Relaxed structures from a DFT study of these cases:
- H2O adsorbed on a full inhibitor layer of ethanol (bound by EtOH + OH* → C2H5O* + H2O; 4.7 per nm²) on amorphous Ta2O5 with 4.7 OH per nm²
- the reaction C2H5O* + H2O → EtOH + OH* at a full inhibitor layer of ethanol (bound by EtOH + OH* → C2H5O* + H2O; 4.7 per nm²) on amorphous Ta2O5 with 4.7 OH per nm²

They can include metastable forms and reference structures, such as a clean host or a free molecule. Learned potentials proposed many of the starting structures, and made any amorphous part.

A slab (C12H38O67Ta24), relaxed in r2SCAN+rVV10 with the first 49 atoms held:
141
Lattice="11.1278 0 0 -0.443 11.4116 0 0 0 30" pbc="T T F"
H 3.724 9.519 6
H 2.882 7.387 6.176
O 2.842 9.295 6.318
O 2.924 6.495 6.567
H 0.595 9.244 6.573
H 1.854 0.684 7.546
O 0.745 9.534 7.479
H 6.773 5.905 7.679
O 9.882 7.999 7.74
O 7.698 6.181 7.752
O 4.599 10.291 7.785
O 2.536 0.328 8.125
O 4.84 5.154 8.054
Ta 2.679 9.712 8.248
Ta 3.183 6.081 8.387
O 7.596 0.341 8.471
O 9.711 10.951 8.577
H 5.228 4.593 8.747
O 1.61 5.16 8.701
O 10.525 2.332 8.774
O 10.202 5.142 8.752
Ta 9.133 6.652 8.841
O 3.209 7.957 8.753
Ta 5.841 0.005 9.033
O 1.934 2.64 8.963
Ta 10.502 9.309 9.037
O 4.866 1.625 9.154
Ta 9.224 1.087 9.33
Ta 0.371 3.85 9.551
O 7.918 2.576 9.663
O 1.227 9.525 9.707
Ta 3.028 1.444 9.814
O 8.508 8.423 9.819
O 3.427 10.754 9.916
O -0.254 7.551 10.129
O 3.652 5.793 10.381
O 8.093 5.995 10.474
O 5.946 4.169 10.618
O 5.814 10.594 10.649
Ta 7.89 4.029 10.814
O 9.86 3.814 10.904
O 9.649 0.663 11.041
O 5.704 8.032 10.97
O 10.435 9.963 11.014
O 1.763 1.004 11.234
O 3.557 2.826 11.165
O 1.224 3.877 11.188
Ta 7.494 7.897 11.373
O 2.809 8.551 11.393
Ta 4.326 4.606 11.549
Ta 0.818 8.411 11.554
Ta 4.373 9.523 11.62
Ta -0.198 11.394 12.211
O 1.239 6.754 12.431
O 7.732 9.397 12.462
O 3.788 11.227 12.51
O -0.037 2.012 12.556
O 7.981 3.512 12.57
Ta 1.938 2.731 12.715
O 1.005 9.981 12.72
O 10.244 8.103 12.754
O 2.905 4.632 12.939
O 5.383 5.484 12.906
Ta 10.021 3.561 12.97
O 9.936 5.42 13.005
O 7.704 6.83 13.017
O 4.803 9.016 13.374
O 3.575 2.337 13.682
O 9.712 11.107 13.691
O 1.659 0.883 13.783
O 0.754 3.912 13.823
Ta 3.522 0.424 14.086
Ta 1.774 5.847 14.066
Ta 9.657 6.995 14.079
Ta 8.213 10.144 14.176
Ta 6.506 5.934 14.329
O 2.956 7.286 14.336
O 6.642 11.174 14.261
O 9.343 3.093 14.672
O 0.122 6.558 15.011
O 8.678 8.482 14.978
O 2.965 10.136 15.017
O 8.352 5.719 15.195
Ta 4.055 8.582 15.199
O 6.378 4.264 15.253
O 5.599 7.199 15.259
O 4.866 0.857 15.478
O 2.411 4.999 15.65
H 4.015 3.742 15.751
Ta 8.1 3.814 15.967
Ta 6.562 0.344 16.08
H 11.093 0.326 16.053
H 10.899 3.776 16.071
O 8.101 10.858 16.144
O 7.446 2.036 16.166
H 1.902 2.44 16.155
H 10.616 5.234 16.347
C 3.222 4.128 16.398
H 0.746 8.844 16.442
O 5.446 9.726 16.403
O 10.347 4.339 16.639
O 3.277 8.038 16.831
C 10.588 0.419 17.016
C 2.408 2.978 16.963
H 10.145 1.416 17.074
H 9.513 9.765 17.149
H 3.694 4.701 17.209
H 1.785 6.703 17.208
C 9.077 10.769 17.183
H 6.006 7.942 17.26
H 3.063 2.273 17.48
C 1.067 8.725 17.479
C 5.994 8.993 17.542
C 2.148 7.668 17.579
H 1.652 3.335 17.667
H 7.032 9.304 17.661
H 0.204 0.327 17.81
O 7.927 4.315 17.772
H 9.144 6.711 17.843
H 1.436 9.688 17.836
O 6.493 0.427 17.985
H 0.204 8.432 18.082
H 8.56 10.885 18.141
H 5.583 2.903 18.452
H 7.567 6.817 18.626
H 2.46 7.532 18.623
C 8.578 6.423 18.732
H 4.153 9.076 18.658
H 7.791 1.812 18.758
C 5.221 9.173 18.835
C 8.544 4.917 18.89
C 6.871 1.282 19.035
H 9.554 4.513 19.003
C 5.765 2.277 19.327
H 5.414 10.135 19.298
H 5.52 8.38 19.527
H 4.843 1.754 19.585
H 9.043 6.885 19.606
H 7.962 4.635 19.775
H 7.084 0.672 19.922
H 6.043 2.924 20.162

A slab (C12H38O67Ta24), relaxed in r2SCAN+rVV10 with the first 49 atoms held:
141
Lattice="11.1278 0 0 -0.443 11.4116 0 0 0 30" pbc="T T F"
H 3.724 9.519 6
H 2.882 7.387 6.176
O 2.842 9.295 6.318
O 2.924 6.495 6.567
H 0.595 9.244 6.573
H 1.854 0.684 7.546
O 0.745 9.534 7.479
H 6.773 5.905 7.679
O 9.882 7.999 7.74
O 7.698 6.181 7.752
O 4.599 10.291 7.785
O 2.536 0.328 8.125
O 4.84 5.154 8.054
Ta 2.679 9.712 8.248
Ta 3.183 6.081 8.387
O 7.596 0.341 8.471
O 9.711 10.951 8.577
H 5.228 4.593 8.747
O 1.61 5.16 8.701
O 10.525 2.332 8.774
O 10.202 5.142 8.752
Ta 9.133 6.652 8.841
O 3.209 7.957 8.753
Ta 5.841 0.005 9.033
O 1.934 2.64 8.963
Ta 10.502 9.309 9.037
O 4.866 1.625 9.154
Ta 9.224 1.087 9.33
Ta 0.371 3.85 9.551
O 7.918 2.576 9.663
O 1.227 9.525 9.707
Ta 3.028 1.444 9.814
O 8.508 8.423 9.819
O 3.427 10.754 9.916
O -0.254 7.551 10.129
O 3.652 5.793 10.381
O 8.093 5.995 10.474
O 5.946 4.169 10.618
O 5.814 10.594 10.649
Ta 7.89 4.029 10.814
O 9.86 3.814 10.904
O 9.649 0.663 11.041
O 5.704 8.032 10.97
O 10.435 9.963 11.014
O 1.763 1.004 11.234
O 3.557 2.826 11.165
O 1.224 3.877 11.188
Ta 7.494 7.897 11.373
O 2.809 8.551 11.393
Ta 4.325 4.608 11.549
Ta 0.817 8.409 11.556
Ta 4.374 9.52 11.621
Ta -0.195 11.395 12.208
O 1.239 6.754 12.435
O 7.73 9.401 12.458
O 3.791 11.222 12.513
O -0.035 2.013 12.559
O 7.981 3.507 12.567
Ta 1.941 2.733 12.716
O 1.004 9.979 12.721
O 10.24 8.098 12.756
O 2.906 4.631 12.943
O 5.378 5.508 12.89
Ta 10.019 3.56 12.972
O 9.926 5.419 13.018
O 7.701 6.834 13.02
O 4.81 9.006 13.374
O 3.579 2.336 13.683
O 9.715 11.108 13.687
O 1.664 0.881 13.783
O 0.753 3.914 13.825
Ta 3.524 0.423 14.087
Ta 1.768 5.846 14.073
Ta 9.651 6.998 14.088
Ta 8.212 10.154 14.17
Ta 6.503 5.93 14.322
O 2.953 7.285 14.346
O 6.646 11.197 14.257
O 9.337 3.094 14.672
O 0.119 6.564 15.012
O 8.668 8.493 14.976
O 2.981 10.138 15.018
O 6.377 4.224 15.178
O 8.337 5.725 15.21
Ta 4.064 8.574 15.2
O 5.583 7.166 15.278
O 4.872 0.856 15.484
H 4.015 3.749 15.745
O 2.407 5.002 15.658
H -0.007 0.348 15.992
Ta 8.071 3.802 15.959
Ta 6.562 0.335 16.084
H 10.861 3.787 16.08
O 8.122 10.891 16.129
O 7.44 2.035 16.231
H 1.909 2.441 16.154
C 3.225 4.131 16.399
H 0.754 8.876 16.436
O 5.495 9.696 16.365
H 10.561 5.221 16.451
O 10.3 4.309 16.679
O 3.283 8.065 16.839
C 10.626 0.46 16.958
H 10.188 1.459 17.006
C 2.416 2.977 16.962
H 9.545 9.812 17.134
H 3.7 4.701 17.21
H 1.788 6.739 17.222
H 6.309 7.987 17.187
C 9.113 10.817 17.156
H 3.075 2.272 17.474
C 1.072 8.764 17.475
C 6.105 9.01 17.502
C 2.151 7.707 17.586
H 0.25 0.377 17.746
H 1.661 3.329 17.669
O 7.838 4.414 17.731
H 7.061 9.492 17.682
H 1.441 9.729 17.827
O 6.466 0.37 17.989
H 8.702 6.255 17.991
H 0.207 8.475 18.078
H 8.611 10.954 18.12
H 5.535 2.838 18.532
C 8.341 5.412 18.597
H 2.456 7.579 18.633
H 7.731 1.747 18.83
H 4.554 8.218 18.809
C 5.263 9.04 18.768
H 4.721 9.98 18.846
H 6.39 6.235 18.966
C 6.814 1.195 19.075
H 9.194 5.005 19.151
C 5.691 2.166 19.378
C 7.246 5.87 19.535
H 4.764 1.625 19.577
H 5.928 8.964 19.633
H 7.019 0.557 19.943
H 6.913 5.05 20.171
H 7.61 6.679 20.171
H 5.935 2.769 20.255

A slab (C12H36O66Ta24), relaxed in r2SCAN+rVV10 with the first 49 atoms held:
138
Lattice="11.1278 0 0 -0.443 11.4116 0 0 0 30" pbc="T T F"
H 3.724 9.519 6
H 2.882 7.387 6.176
O 2.842 9.295 6.318
O 2.924 6.495 6.567
H 0.595 9.244 6.573
H 1.854 0.684 7.546
O 0.745 9.534 7.479
H 6.773 5.905 7.679
O 9.882 7.999 7.74
O 7.698 6.181 7.752
O 4.599 10.291 7.785
O 2.536 0.328 8.125
O 4.84 5.154 8.054
Ta 2.679 9.712 8.248
Ta 3.183 6.081 8.387
O 7.596 0.341 8.471
O 9.711 10.951 8.577
H 5.228 4.593 8.747
O 1.61 5.16 8.701
O 10.525 2.332 8.774
O 10.202 5.142 8.752
Ta 9.133 6.652 8.841
O 3.209 7.957 8.753
Ta 5.841 0.005 9.033
O 1.934 2.64 8.963
Ta 10.502 9.309 9.037
O 4.866 1.625 9.154
Ta 9.224 1.087 9.33
Ta 0.371 3.85 9.551
O 7.918 2.576 9.663
O 1.227 9.525 9.707
Ta 3.028 1.444 9.814
O 8.508 8.423 9.819
O 3.427 10.754 9.916
O -0.254 7.551 10.129
O 3.652 5.793 10.381
O 8.093 5.995 10.474
O 5.946 4.169 10.618
O 5.814 10.594 10.649
Ta 7.89 4.029 10.814
O 9.86 3.814 10.904
O 9.649 0.663 11.041
O 5.704 8.032 10.97
O 10.435 9.963 11.014
O 1.763 1.004 11.234
O 3.557 2.826 11.165
O 1.224 3.877 11.188
Ta 7.494 7.897 11.373
O 2.809 8.551 11.393
Ta 4.326 4.617 11.553
Ta 0.817 8.402 11.559
Ta 4.372 9.519 11.622
Ta -0.208 11.392 12.216
O 1.246 6.744 12.413
O -0.041 2.016 12.545
O 7.726 9.402 12.461
O 3.767 11.216 12.507
O 8.011 3.52 12.588
Ta 1.954 2.716 12.704
O 1.002 9.983 12.721
O 10.24 8.106 12.757
Ta 10.073 3.601 12.942
O 2.922 4.609 12.936
O 5.37 5.549 12.88
O 9.955 5.451 12.968
O 7.702 6.84 13.008
O 4.792 9.02 13.38
O 3.566 2.3 13.686
O 9.689 11.11 13.689
O 1.623 0.878 13.78
O 0.773 3.924 13.79
Ta 3.471 0.382 14.079
Ta 1.769 5.833 14.065
Ta 9.667 6.994 14.09
Ta 8.198 10.134 14.179
Ta 6.473 5.986 14.325
O 2.982 7.259 14.297
O 6.598 11.133 14.262
O 9.442 3.183 14.72
O 0.154 6.601 14.966
O 8.669 8.477 14.98
O 2.91 10.098 15.011
O 8.323 5.68 15.136
Ta 4.018 8.558 15.196
O 6.247 4.338 15.258
O 5.617 7.267 15.281
O 4.791 0.801 15.492
O 2.427 5.004 15.636
Ta 8.007 3.732 15.783
H 3.919 3.637 15.862
O 7.333 2.008 16.037
Ta 6.485 0.272 16.07
H 11.077 0.271 16.053
H 1.681 2.491 16.083
O 8.057 10.845 16.146
C 3.102 4.076 16.444
H 0.713 8.879 16.497
O 5.375 9.722 16.455
O 3.226 7.993 16.813
C 2.157 2.992 16.929
C 10.555 0.4 17.003
H 10.125 1.405 17.017
H 10.47 4.981 17.15
H 1.703 6.684 17.154
H 9.458 9.755 17.172
C 9.033 10.765 17.187
H 3.544 4.613 17.294
H 5.963 7.963 17.358
H 2.71 2.248 17.509
O 8.6 4.154 17.515
C 1.043 8.707 17.523
H 1.368 3.411 17.558
C 2.098 7.62 17.562
C 5.917 9.019 17.617
H 0.158 0.325 17.811
H 6.94 9.367 17.757
C 9.669 5.036 17.895
H 9.277 6.058 17.886
H 1.436 9.645 17.92
O 6.5 0.49 17.965
H 0.179 8.405 18.122
H 8.516 10.903 18.142
H 5.73 3.028 18.223
H 7.902 1.842 18.608
H 2.419 7.429 18.594
H 4.086 8.873 18.747
C 6.953 1.404 18.937
C 5.105 9.224 18.878
C 5.923 2.494 19.156
H 5.089 10.269 19.174
H 10.539 3.619 19.258
C 10.174 4.647 19.263
H 4.981 2.066 19.505
H -0.13 5.303 19.553
H 5.568 8.64 19.679
H 7.138 0.856 19.869
H 6.279 3.213 19.897
H 9.383 4.732 20.009

A slab (C10H32O66Ta24), relaxed in r2SCAN+rVV10 with the first 49 atoms held:
132
Lattice="11.1278 0 0 -0.443 11.4116 0 0 0 30" pbc="T T F"
H 3.724 9.519 6
H 2.882 7.387 6.176
O 2.842 9.295 6.318
O 2.924 6.495 6.567
H 0.595 9.244 6.573
H 1.854 0.684 7.546
O 0.745 9.534 7.479
H 6.773 5.905 7.679
O 9.882 7.999 7.74
O 7.698 6.181 7.752
O 4.599 10.291 7.785
O 2.536 0.328 8.125
O 4.84 5.154 8.054
Ta 2.679 9.712 8.248
Ta 3.183 6.081 8.387
O 7.596 0.341 8.471
O 9.711 10.951 8.577
H 5.228 4.593 8.747
O 1.61 5.16 8.701
O 10.525 2.332 8.774
O 10.202 5.142 8.752
Ta 9.133 6.652 8.841
O 3.209 7.957 8.753
Ta 5.841 0.005 9.033
O 1.934 2.64 8.963
Ta 10.502 9.309 9.037
O 4.866 1.625 9.154
Ta 9.224 1.087 9.33
Ta 0.371 3.85 9.551
O 7.918 2.576 9.663
O 1.227 9.525 9.707
Ta 3.028 1.444 9.814
O 8.508 8.423 9.819
O 3.427 10.754 9.916
O -0.254 7.551 10.129
O 3.652 5.793 10.381
O 8.093 5.995 10.474
O 5.946 4.169 10.618
O 5.814 10.594 10.649
Ta 7.89 4.029 10.814
O 9.86 3.814 10.904
O 9.649 0.663 11.041
O 5.704 8.032 10.97
O 10.435 9.963 11.014
O 1.763 1.004 11.234
O 3.557 2.826 11.165
O 1.224 3.877 11.188
Ta 7.494 7.897 11.373
O 2.809 8.551 11.393
Ta 4.326 4.617 11.552
Ta 0.817 8.4 11.559
Ta 4.372 9.52 11.621
Ta -0.207 11.392 12.215
O 1.241 6.742 12.41
O -0.042 2.016 12.547
O 7.725 9.401 12.461
O 3.767 11.216 12.506
O 8.007 3.517 12.586
Ta 1.952 2.718 12.703
O 1.001 9.981 12.723
O 10.237 8.104 12.759
Ta 10.066 3.596 12.95
O 2.922 4.609 12.934
O 5.367 5.56 12.874
O 9.944 5.447 12.981
O 7.702 6.839 13.011
O 4.797 9.021 13.378
O 3.567 2.302 13.687
O 9.689 11.11 13.688
O 1.624 0.876 13.778
O 0.771 3.927 13.788
Ta 3.472 0.385 14.079
Ta 1.767 5.832 14.064
Ta 9.667 6.996 14.094
Ta 8.198 10.137 14.179
Ta 6.475 5.986 14.317
O 2.981 7.263 14.286
O 6.601 11.142 14.262
O 9.432 3.181 14.724
O 0.156 6.609 14.965
O 8.666 8.48 14.98
O 2.915 10.1 15.009
O 6.251 4.309 15.21
O 8.313 5.686 15.163
Ta 4.016 8.555 15.19
O 5.61 7.253 15.283
O 4.796 0.803 15.492
O 2.434 5.009 15.631
Ta 7.99 3.727 15.784
H 3.906 3.63 15.903
H 11.09 0.23 16.048
Ta 6.483 0.262 16.074
O 7.345 2.005 16.053
H 1.67 2.485 16.055
O 8.056 10.843 16.147
O 5.381 9.715 16.45
C 3.075 4.075 16.46
H 0.73 8.934 16.508
O 3.226 7.993 16.807
C 2.106 2.999 16.915
C 10.567 0.377 16.996
H 10.153 1.387 17
H 1.676 6.714 17.145
H 9.442 9.743 17.182
C 9.032 10.758 17.19
H 3.492 4.61 17.324
H 5.981 7.96 17.35
H 2.63 2.265 17.531
H 1.288 3.428 17.497
C 1.063 8.749 17.531
O 8.509 4.128 17.57
C 2.093 7.638 17.558
C 5.926 9.015 17.612
H 0.168 0.3 17.806
H 8.855 4.997 17.792
H 6.945 9.372 17.754
H 1.483 9.676 17.928
O 6.487 0.486 17.964
H 0.198 8.467 18.137
H 8.517 10.913 18.143
H 5.686 3.003 18.28
H 2.414 7.432 18.587
H 7.866 1.834 18.661
H 4.108 8.812 18.757
C 5.111 9.211 18.872
C 6.918 1.377 18.966
H 5.052 10.26 19.147
C 5.871 2.447 19.201
H 4.931 1.999 19.528
H 5.605 8.667 19.683
H 7.098 0.804 19.885
H 6.211 3.15 19.965
